Computed values

compound & symmetry & system & method & remark & result \\
\hline
bare, unpassivated (110) GaAs & - & F atom (in F3S, which has no bond to the surface; bonded to S; F-S 1.57 Å; one of 2 alike) of reacted SF6 (split into F3S (with no bond to the surface) and 3 × F (on Ga)), coverage 0.74 per nm² & r²SCAN ΔSCF on r²SCAN+rVV10 geometries & its lab check passed, but had no case like this; other products may be lower; less sure, as electrons probably drifted into a level that the hole pulls down & core-level F 1s binding energy (from the vacuum level of the adsorbate-free surface, calibrated to one measured line) 693.05 eV \\
cobalt monosilicide & P2_13 & N diffusing interstitially & r²SCAN+rVV10 on rescaled r²SCAN geometries & not checked against measurements & migration barrier for diffusion in three dimensions (without zero-point energy) 1.06 eV; migration barrier for diffusion in three dimensions (with zero-point energy from r2SCAN) 1.00 eV \\
amorphous gallium zinc oxide with an atomic Ga:Zn ratio of 5:1 & - & Zn atom (bonded to 4 O at 1.91 to 2.02 Å), defect-free, quenched sample 5 & HSE06 on r²SCAN geometries & such values missed their lab check; a learned potential made the glass & quadrupole coupling C_Q of ⁶⁷Zn 19.7 MHz \\
the gas-phase dissociation SiI(NMe2)⁺ → SiI + NMe2⁺ (rearranged) & - & - & ωB97M-V//ωB97X-D3(BJ) & not checked against measurements & dissociation energy at 0 K 1.42 eV \\
reaction RuH2(PF3)4* → RuH2(PF3)3* + PF3* on Al-terminated RuAl(100) precovered with 4.3 C2H5 per nm² & - & 1.61 nm² cell & rev-vdW-DF2 & this method missed its lab check on clean surfaces' barriers; an adsorbed state may be short-lived; only a state on top of the layer, and a chemisorbed one may have been missed; the barrier may be too high, as the path starts above the reactants' lowest state & activation barrier from the adsorbed reactant 1.51 eV \\
amorphous indium gallium oxide with an atomic In:Ga ratio of 2:1 & - & Ga atom (neighbours O at 1.80, 1.88 and 1.90 Å; H at 1.73 Å; nearest metal In at 3.21 Å; 1.73 Å from the defect) at an O vacancy holding one H (charge +1; as H on metal; the missing O was bonded to 2 In and 1 Ga; nearest metals Ga at 1.9 Å, In at 2.1 Å, In at 2.2 Å, In at 3.4 Å and In at 3.6 Å) & r²SCAN ΔSCF & not checked against measurements; a learned potential made the glass; without the cell's charged background, about 0.2 eV higher per unit of positive charge & core-level Ga 2p binding-energy shift (relative to its element's mean in the defect-free film) 0.52 eV \\
a-InGaZnO (In:Ga:Zn = 3:1:1) & - & In atom (bonded to 5 O; 3.83 Å from the defect) at interstitial H (charge -1; as H on metal; nearest metals In at 1.9 Å, In at 2.0 Å, Zn at 2.7 Å, Ga at 2.9 Å and In at 3.4 Å) & r2SCAN & such values missed their lab check, which had only other elements; a learned potential made the glass; usually not the lowest form at this charge & quadrupole coupling C_Q of ¹¹⁵In 117 MHz; field-gradient asymmetry η 0.21 \\
clean InAs (110) & - & reaction SbH3(g) → SbH2* + H* (dissociative adsorption; SbH2 goes to the In atom and H to the As atom) at two bonded surface atoms (bare In and bare As), 1.57 nm² cell & rev-vdW-DF2//r²SCAN+rVV10 & not checked against measurements & adsorption energy before reaction (negative if bound) -0.47 eV; reaction energy (from the separated reactants to the product) -0.48 eV; reaction energy (from the separated reactants to the product, at the best site found) -0.79 eV \\
(100) surface of TiN, bare before 8.4 N per nm² were replaced by O & - & recoil ejection of TiO from the surface, kick along the outward normal to the group TiO as a whole with ligands that it shared with its neighbours, which has 2 Ti-N, 2 Ti-O and 4 O-Ti bonds to the surface and whose Ti lies 0.36 Å below the highest atom, 0.71 nm² cell at 0 K & r2SCAN & - & mean length of its Ti-N bonds to the surface (before the kick) 2.01 Å; mean length of its Ti-O bonds to the surface (before the kick) 2.18 Å; mean length of its O-Ti bonds to the surface (before the kick) 2.15 Å; Ti-O bond length within the group (before the kick) 2.12 Å; total Bader charge of the group (before the kick) 0.21 e; Bader charge of the kicked Ti (before the kick) 1.64 e \\
wurtzite ZnO with Cd on 8.33% of the cation sites & - & (0001) film at +2% biaxial strain, one quasi-random Zn44Cd4O48 cell, single domain & PBEsol & not checked against measurements; the gap is narrow, which makes responses unsure & piezoelectric constant e33 1.58 C/m²; piezoelectric constant e31 -0.47 C/m²; piezoelectric constant e15 -0.43 C/m²; piezoelectric constant e31,f of a clamped film -1.41 C/m² \\
hydroxylated wurtzite ZnO(0001), with 5.6 bridging OH per nm² & - & Cl atom (bonded to Cl, and to O of the surface) of intact adsorbed Cl2, coverage 0.92 per nm² & r²SCAN on r²SCAN+rVV10 geometries & the slab has an unscreened polarization field; partly dissociated, with a bond stretched by over 18%; at best metastable, as a reacted form is lower; a bond of the surface opens & Bader charge of Cl (ground state) 0.04 e \\
the reactant complex of the gas-phase protolysis ScBr3 + CH3CH(CH3)OH → Sc(CH3CH(CH3)O)Br2 + HBr & - & singlet & ωB97X-D3(BJ) & - & Sc-Br distance (bond that the reaction breaks) 2.45 Å; Sc-Br Mayer bond order (bond that the reaction breaks) 1.02; H-O distance (bond that the reaction breaks) 0.97 Å; H-O Mayer bond order (bond that the reaction breaks) 0.93; Sc-O distance (bond that the reaction forms) 2.12 Å; Sc-O Mayer bond order (bond that the reaction forms) 0.37 \\
beta-gallia & - & Li_Ga defect, charge -1, spin 1/2, on the Ga site with 4 O at a mean 1.84 Å, about Cs symmetry, nucleus: Ga with 4 O at 1.78 to 1.88 Å, 3.48 Å from the atom with the most spin, mean of 2 alike & DD-PBE0 on HSE06 geometries & - & net spin on the atom (in its Voronoi cell) 0.000 electrons \\
amorphous In-Zn oxide (In:Zn = 1:2) & - & O atom (bonded to 2 In and 2 Zn; 3.23 Å from the defect) at interstitial H (charge -1; as H on metal; nearest metals Zn at 1.6 Å, In at 2.2 Å, Zn at 2.4 Å, In at 3.1 Å and Zn at 3.1 Å) & r2SCAN & not checked against measurements; a learned potential made the glass; usually not the lowest form at this charge; without the cell's charged background, about 0.2 eV higher per unit of positive charge; with the core hole its sign may differ & initial-state O 1s binding-energy shift (relative to its element's mean in the defect-free film) 0.10 eV; initial-state O 1s binding-energy shift (relative to the same atom without the defect) 0.05 eV \\
RhCl3* on NH-precovered Rh(111), 7.9 NH nm⁻² & - & 1.01 nm² cell & optB88-vdW//rev-vdW-DF2 & the same calculation in rev-vdW-DF2 missed its lab check on clean surfaces; an adsorbed state may be short-lived; it may split as it lands & change in adsorption energy from the clean surface (positive if weaker) 1.03 eV \\
anti-aligned CdCl2-on-GaSe bilayer in the AbbA CbA registry & - & sites lettered from the bottom, anions in capitals, strained to a common lattice & optB86b-vdW & not checked against measurements & electrostatic potential step (vacuum above minus below) 55.3 mV; interlayer shear mode of rigid layers 15.1 cm-1; interlayer breathing mode of rigid layers 28.1 cm-1 \\